Simulation summary

formula & space group & theory & remark & result \\
\hline
SnGe₂SiO₈ & Pm, No. 6 & HSE & - & calculated band gap 3.69 eV \\
TaPbPCl & P3m1 & SevenNet-l3i5 (machine-learned potential) & doubtful: it includes the strain energy of another functional's geometry & formation energy -0.57 eV per atom \\